formula; symmetry; case; method; result
chalcopyrite magnesium silicon nitride (1 1 0) surface; -; 4.9 Å film; PBE; E_vac − E_VBM 5.0 eV
TiFe; -; (110) slab, about 12 Å thick, with Ru for the outermost Fe; r2SCAN; electronic density of states near the Fermi level (within about 0.2 eV) 0.529 states/eV per atom
PtNiSi; F-43m; (110) surface, 7.7 Å film; PBEsol; surface energy 1.8 J m-2
NiCu; P-6m2; -; PBEsol; magnetization M 0.1 μ_B/atom